Calculated properties

| Formula | Symmetry | System | Functional | Remark | Result |
|---|---|---|---|---|---|
| lithium indium sulfide | No. 122 | keeping the LiInSe2 lattice | DFT-r2SCAN | - | directionally averaged hole effective mass (harmonic mean) 0.728 mₑ |
| Ge1 O8 Si1 Zn4 | No. 82 | ε_[001] = +1.5%, uniaxial | DFT-PBE | - | directionally averaged hole effective mass (harmonic mean) 2.923 mₑ |
| Cs2SiBrI5 | I4mm | - | vdW-DF | doubtful | directionally averaged hole effective mass (harmonic mean) 0.904 mₑ |
| ordered Sn0.5Ge0.5Se | No. 31 | +1.6% (010) biaxial strain, out-of-plane dimension fixed | WC | - | directionally averaged hole effective mass (harmonic mean) 0.253 mₑ |
| lithium tantalate | No. 127 | - | optB88-vdW | - | directionally averaged hole effective mass (harmonic mean) 1.818 mₑ |
| Y2O2Te | I4/mmm | -1% biaxial strain in the (001) plane | DFT-PBE | - | directionally averaged hole effective mass (harmonic mean) 0.399 mₑ |
| Cu1 Rb5 Se3 | No. 189 | - | DFT-r2SCAN | doubtful | directionally averaged hole effective mass (harmonic mean) 3.031 mₑ |
| ZrSiO4 | P2/c | - | DFT-PBE | doubtful | directionally averaged hole effective mass (harmonic mean) 2.035 mₑ |
| ordered W0.25Mo0.75Te2 | No. 25 | -0.8% isotropic strain within the (010) plane | rev-vdW-DF2 | doubtful | directionally averaged hole effective mass (harmonic mean) 0.659 mₑ |
| Ba1 O6 Sr1 Zr2 | No. 225 | -2.4% isotropic strain within the (001) plane | GLLB-SC | doubtful | directionally averaged hole effective mass (harmonic mean) 1.842 mₑ |
| Sn2SiN4 | Fd-3m | - | DFT-r2SCAN | - | directionally averaged hole effective mass (harmonic mean) 0.617 mₑ; Hill shear modulus 159.3 GPa; E_VRH 388.2 GPa; stiffness matrix element C11 401.5 GPa; stiffness matrix element C12 143.7 GPa |
| WMo3S8 | Imm2 | - | vdW-DF-C09 | - | directionally averaged hole effective mass (harmonic mean) 0.691 mₑ |
| Al1 Bi2 O6 Sc1 | No. 146 | +3% (0001) biaxial strain, out-of-plane dimension fixed | SCAN | doubtful | directionally averaged hole effective mass (harmonic mean) 3.688 mₑ |
| paraelectric LN | - | under 10 GPa pressure | DFT-PBEsol | doubtful | directionally averaged hole effective mass (harmonic mean) 0.793 mₑ |
| ordered GaP0.6As0.4 | No. 160 | - | DFT-PBE | - | directionally averaged hole effective mass (harmonic mean) 0.147 mₑ |
| GeSi11 | R3 | - | optB88-vdW | - | directionally averaged hole effective mass (harmonic mean) 0.263 mₑ |